DFT results

MoWP2Br2 (P-6m2) was studied in rev-vdW-DF2, where its density of states within about 0.2 eV of the Fermi level equals 1.018 states/eV per atom. MoTi (R-3m) was studied in PBEsol, where its density of states within about 0.2 eV of the Fermi level equals 1.238 states/eV per atom and its mean Fermi velocity equals 4.202 10⁵ m/s. Within GFN1-xTB (tight binding), a 2D slab of ReMo3S8 (in-plane strain: +2%, biaxial) is found to have a density of states within about 0.2 eV of the Fermi level of 0.280 states/eV per atom, an energy relative to the unstrained cell of 7.821 meV/atom and a mean in-plane stress, positive in tension of 1.968 N/m. MnP-type PdSi (Pnma) was studied in PW91, where its density of states within about 0.2 eV of the Fermi level equals 0.256 states/eV per atom. Within PBEsol, ordered W0.5Mo0.5 (Cmme) (+2% equibiaxial strain in (100)) is found to have a density of states within about 0.2 eV of the Fermi level of 0.547 states/eV per atom, a mean Fermi velocity of 7.212 10⁵ m/s and a mean in-plane stress, positive in tension of 10.49 GPa. Within PBEsol, RuNiCo (Imm2) (in the CoNiCu lattice) is found to have a density of states within about 0.2 eV of the Fermi level of 1.188 states/eV per atom and a mean Fermi velocity of 2.649 10⁵ m/s. Within PBEsol, NiFeGe2 (Pmc21) is found to have a density of states within about 0.2 eV of the Fermi level of 0.773 states/eV per atom, a spin polarisation near the Fermi level of -55.69 % and a largest spin moment on one atom of 1.397 μB. Within PBE, Cu2NiCo (Pmm2) is found to have a density of states within about 0.2 eV of the Fermi level of 0.899 states/eV per atom, a spin polarisation near the Fermi level of -56.07 % and a largest spin moment on one atom of 1.782 μB.